Ca3Sb in No. 63 by r²SCAN → largest site-resolved magnetic moment 0.07 Bohr magnetons, magnetization 0.00 T, absolute value of the spin polarization at E_F 0.00 %, energy by which FM order is favored over the best competing order -44 meV per magnetic atom
Cs6LiTl5Sn7 in No. 8 by HSE → calculated minimum direct band gap 1.25 eV, calculated SOC-corrected band gap 1.09 eV
V2Cr2GaAl in No. 156, (20-21) facet by r²SCAN → specific surface energy 2.22 J/m^2
Ti2GeN in No. 194, (10-10) facet by r²SCAN → specific surface energy 1.47 J/m^2
Mn11Pb2As6 in No. 164 by r²SCAN → magnetisation μ_0M computed with the r²SCAN functional 0.00 T
Na2FeMoO4 in No. 10 by r2SCAN+U → incompressibility 117 GPa
ScZn2Ge3 in R-3m by r²SCAN → mean atomic volume 19.6 Å^3/atom
ZrMoO4 in No. 113 by r²SCAN (remark: the magnetic order is undecided) → net magnetization 0.00 μ_B/atom
Fe9Be9AlSi8 in No. 107 by r²SCAN → calculated energy gap 0.00 eV
Cu2SnTaTe5 in No. 20 by r2SCAN+rVV10 → mean atomic volume 29.5 Å^3/atom
Na2Ni2(SO4)3 in No. 15 by r2SCAN+U → enthalpy of formation -1.70 eV per atom
LiV6OF23 in No. 1 by r2SCAN+U+rVV10 (remark: the magnetic order is undecided) → largest site-resolved magnetic moment 0.79 Bohr magnetons, magnetization 0.06 T, energy by which FM order is favored over the best competing order -4 meV per magnetic atom
Sr4Ca2Pb2NF in No. 139 by r²SCAN → density ρ 5.35 g/cm3, signed distance to the hull of all other phases (positive above) 16 meV atom⁻¹, E_coh per atom 3.59 eV per atom, density of states at the Fermi level 0.00 per eV per atom
CoGeS3 in No. 141 by r²SCAN → G-modulus 10 GPa, E-modulus 26 GPa
BaBiO3 in Pm-3m by r²SCAN (remark: the crystal is unstable) → negative of the reaction energy for O2 uptake 0.93 eV per molecule
ScInSe3 in P3m1 by r2SCAN+rVV10 → net magnetization 0.00 μ_B/atom